With PBEsol at r²SCAN's lattice, we obtain for the vacancy-N pair (V(Si)–N(Si)) in elemental silicon (charge 0, Cs symmetry, local vibrational mode: the 2nd highest of 2) a harmonic wavenumber (64-site cell, one k-point) of 660 cm-1.
With r²SCAN+rVV10, we obtain for the reaction Ru(EtCp)2 → Ru(EtCp)* + EtCp* (Ru(EtCp)2 = bis(ethylcyclopentadienyl)ruthenium) at a full inhibitor layer of trichloro(propyl)silane (bound by Si(nPr)Cl3 → SiC3H7Cl2* + Cl*; 2.0 per nm²), less one molecule per cell, on bare Cu(111) (1.48 nm² cell) (remark: an unconfirmed saddle; the inhibitors move aside, over an unknown barrier) a reacting Ru-C distance at the transition state (shortest of 5) of 2.12 Å, a reacting Ru-C distance at the transition state (longest of 5) of 3.01 Å, a reacting Ru-Cu distance at the transition state of 2.95 Å and a reacting C-Cu distance at the transition state of 2.17 Å.
With HSE06 (partly with r²SCAN force constants) + T-matrix and Boltzmann transport, we obtain for a Cd substitutional in cubic diamond (carbon) (charge -2, no free-carrier scattering, 1e20 defects/cm³) (remark: the same calculation in r2SCAN missed its lab check on dopants that give free carriers; from a small supercell, whose images affect the defect strongly) a mean phonon-defect scattering rate from the mass change alone (4 THz) of 4.9 ns⁻¹, a mean phonon-defect scattering rate from the mass change alone (6 THz) of 73 ns⁻¹, a mean phonon-defect scattering rate from the mass change alone (8 THz) of 920 ns⁻¹, a mean phonon-defect scattering rate from the mass change alone (12 THz) of 120 ns⁻¹, a mean phonon-defect scattering rate from the mass change alone (16 THz) of 63 ns⁻¹ and a mean phonon-defect scattering rate from the mass change alone (24 THz) of 75 ns⁻¹.
With B2GP-PLYP-D3(BJ)//ωB97X-D3(BJ), we obtain for the gas-phase electron-impact dissociative ionization e + Ti(NH2)3 → Ti(NH2)2⁺ + NH2 + 2e (remark: not checked against measurements) a thermochemical threshold energy at 0 K of 10.43 eV.